Calculated properties

Ca2 Pd1 Pt4 Sb3 (P4̄m2, No. 115) by r2SCAN → electron occupation of the 5p subshell per antimony atom 3.6, Sb 5p-band center vs. EF (occupied states) -4.18 eV
Ca1 Ir1 Ta1 (P4/nmm, No. 129) by r2SCAN → Bader partial charge averaged over Ca sites 1.37 e, Bader partial charge averaged over Ta sites 1.19 e, Bader partial charge averaged over Ir sites -2.56 e
Cl8 Pb1 Tc1 Tl2 (P1̄, No. 2) by r2SCAN+rVV10 → modulus of the Tc atomic spin moment with SO coupling 1.96 Bohr magnetons
Ga1 Mo1 Zr1 (Imma, No. 74) by r2SCAN → interband ε2 at 3 eV 15, interband ε2 at 5 eV 9.7